DFT results

compound  space group  case  theory  remark  result
(111) MgO/ZnO superlattice in the rock-salt structure  -  1:1 cation layers per repeat, no external stress  HSE06 on r2SCAN+rVV10 geometries  not checked against measurements  ΔE vs. 0.5 rocksalt MgO + 0.5 wurtzite ZnO 128.9 meV per formula unit
bare NiSi (010) substrate (Pnma axes, b < a, c)  -  I atom (bonded to 2 Ni of the surface) of reacted HfI4 (split into HfI2 (on Ni and Si), I (on Ni) and I (on Si)), areal coverage of 0.89 per square nanometer  PBEsol ΔSCF on r2SCAN+rVV10 geometries  its lab check passed, but had no case like this; the thin slab distorts; the surface is metastable, as it has a lower form; other products may be lower  I 3d5/2 core-level binding energy relative to EF (calibrated against one experimental peak) 619.01 eV
HfZrO4  Pc  Ta on Hf's site next to a vacancy of O, polar orthorhombic phase, Hf and Zr in alternate (001) planes, charge -2, spin 1/2, on the O site with 1 Hf and 2 Zr at a mean 2.11 Å, about C1 symmetry, nucleus: Hf with 7 O at 2.05 to 2.27 Å, 3.45 Å from the atom with the most spin  r2SCAN on HSE06 geometries  hardly checked against measurements for such a metal; the isotropic part lacks core polarization  isotropic component of the ¹⁷⁷Hf hyperfine tensor 5.83 MHz; axial part (A∥ − A_iso)/2 of the ¹⁷⁷Hf hyperfine tensor 0.16 MHz
gas-phase dissociation Mg(EtCp)(OH) → Mg(EtCp) + OH  -  -  PBE0-D3(BJ)//ωB97X-D3(BJ)  not checked against measurements  bond dissociation energy at 0 K 4.44 eV
Cl diffusion along the Σ13 (431)[-111] symmetric tilt grain boundary in fcc Cu  -  -  DFT (PBEsol)  the same calculation in r2SCAN missed its lab check  E_segr vs the solute in its ground-state site in bulk Cu (<0 = bound) -1.12 eV
Si vacancy near the SiO2 interface on both polar faces of 4H-SiC (model 4)  -  1.3 Å from the SiO2/4H-SiC(000-1) interface (C face, interface 2), on the SiC side, site bonded to 4 C  HSE06 hybrid DFT  one site in one model; the defect moves or rebonds away from this site; includes a wider rearrangement of the stack; its rebonding leaves an atom further out short of a bond; not converged with the cell's size; this method missed its lab check  effective correlation energy U (negative for negative-U behavior), charge state +1 1.38 eV; effective correlation energy U (negative for negative-U behavior), charge state 0 -0.21 eV
Ge_2O≡Ge• dangling bond with added SH, near the HfO2/Ge(001) interface  -  distance from interface 2 0.3 Å, within Ge, underside (001) face adjoining HfO2  TASK  one site in one model; one charge is only metastable; a lower structure may be missing; a nearby site is lower; a lower state of another sort isn't counted; the same calculation in HSE06 missed its lab check  thermodynamic transition level ε(+1/0) relative to the Ge valence band maximum -1.02 eV
sinoite (disilicon dinitride oxide)  -  B dopant on a Si site paired with a B dopant on a Si site, charge -1, spin 1/2, about C1 symmetry, nucleus: O with 1 B at 1.46 Å and 1 Si at 1.61 Å, 2.47 Å from the atom with the most spin  r2SCAN on HSE06 geometries  -  ¹⁷O NQCC -6.32 MHz; spin density integrated over the atom's Voronoi cell 0.034 electrons
polar Pca2₁ phase of Hf0.5Zr0.5O2 with 3.12 cat.% Be and compensating vacancies on 1.56% of O sites  -  (001) thin film, in-plane biaxial strain 0%, one Zr16Hf15BeO63 quasirandom supercell, homogeneous ferroelectric switching with the path passing through the tetragonal polymorph  r2SCAN+rVV10  not checked against measurements; the tetragonal structure is distorted  energy barrier to polarisation reversal, ΔEb 40.7 meV per formula unit; relative energy of the reversed state (initial state = 0, dopants not redistributed) 17.0 meV per formula unit; half of the polarisation reversal 2P_s along the c-axis 45.5 μC cm⁻²
hydroxyl-free, siloxane-reconstructed α-quartz SiO2(0001) surface  -  Hf atom (in C9H24HfN3; bonded to 3 N, and to O of the surface) of the adsorbed product of the step Hf(NEtMe)4 → Hf(NEtMe)3* + NEtMe*, areal coverage of 0.70 per square nanometer  HSE06 ΔSCF on r2SCAN+rVV10 geometries  not checked against measurements; the product may have lower forms; less sure for a transition metal in a compound  ΔBE(Hf 4f7/2) vs. Hf bonded to 4 N in Hf(NEtMe)4(g) 0.55 eV
ferroelectric o-phase (Pca21) Hf0.5Zr0.5O2 (001) layer between two grounded Mo (110) contacts  -  8 cation planes thick, ordered alloy, bcc Mo strained to fit the film, abrupt single-domain model, polarization counted from cubic fluorite, with V in place of all the outermost cations and 1/2 O added for each outermost cation at its top interface, at the bottom electrode  PBEsol with a finer k-mesh on r2SCAN+rVV10 geometries  the same calculation in r2SCAN+rVV10 missed its lab check; sensitive to spin; includes any change in the interface's bonding  ΔΦB for electrons (P away from electrode − P toward electrode) 0.20 eV
trigonal lithium niobate  -  Cd dopant on a Nb site  HSE06 hybrid DFT  a further charge may be stable  most positive stable charge 3 e
pentatitanium trisilicide (Ti5Si3)  P63/mcm  Be diffusion by exchange with a vacancy, substitutional on the Ti site, paired with a Ti vacancy, chemical potentials limited by the elemental phases or spontaneous vacancy formation, competing compounds neglected  r2SCAN meta-GGA  this method missed its lab check; an upper bound; diffusion in real samples may be far faster  activation energy of diffusion with equilibrium vacancies, Ti-rich 5.30 eV; activation energy of diffusion with equilibrium vacancies, Si-rich 3.99 eV
a-MgAl2O4  -  one triplet O2 molecule  r2SCAN on r2SCAN+rVV10 geometries  not checked against measurements; a learned potential made the glass; the search can miss sites where the gas takes an electron or reacts; for the intact gas, which may also react with the glass; in some cells the gas is partly an ion, which semilocal DFT favours, or some of the gas's spin passes to the glass, or one of the path's saddles is unconfirmed, so the barrier may be too low, or a lower path may be missing, or what the saddle joins is unconfirmed, or another electronic state may be lower, or the top is approximate, as no saddle converged, or the gas reacts beyond the saddle, or the barrier is only a lower bound for its path  overall permeation barrier along the optimal minimum-energy path (MEP) through the glass, referenced to the isolated gas species (5-cell median) 3.48 eV; median diffusion activation energy ED (5 cells, maximum along the most favourable pathway through the glass, measured from the most stable site) 2.73 eV
diffusion of Ag along the Cu(111)–TaN(0001) coincidence boundary, with N-terminated WC-type TaN  -  4:3 supercell match, relative rotation 30°, with the strain (-0.6% and -0.6%) applied to TaN  r2SCAN meta-GGA  this method missed its lab check; an idealized interface  migration barrier of the Ag_Cu–V_Cu complex in the [-101] direction 0.90 eV; migration barrier of the Ag_Cu–V_Cu complex in the [1-21] direction 0.90 eV
a-In-Zn-O (cation ratio In:Zn = 2:1)  -  O atom (of a hydroxyl; neighbours In at 2.21 Å (which has 6 O), In at 2.27 Å (5 O); H at 0.970 Å; 0.97 Å from the defect) at interstitial H (charge -1; as a hydroxyl; nearest metals Zn at 2.3 Å, In at 2.5 Å, In at 2.7 Å, In at 2.8 Å and In at 2.9 Å)  LAK ΔSCF on r2SCAN geometries  a learned potential made the glass; it may ionize in a larger cell; metals trap two of the electrons, and in HSE06 such forms are almost never as stable as charge +1; without the cell's charged background, about 0.2 eV higher per unit of positive charge  O 1s core-level binding energy shift relative to the O average in the defect-free film 1.23 eV